an O vacancy with added NH near the interface of amorphous SiO2 on amorphous InGaZnO4 (model 2), 0.5 Å into the amorphous InGaZnO4 from interface 1 by HSE06 (remark: one site in one model; includes a wider rearrangement of the stack; a lower structure may be missing; the passivant doesn't stay bonded at the defect; not checked against measurements) => Eb (positive if bound) relative to an isolated NH radical at fixed charge +2 1.53 eV, binding energy with respect to a gas-phase NH radical (positive when bound) for EF at the valence band edge of amorphous InGaZnO4 2.48 eV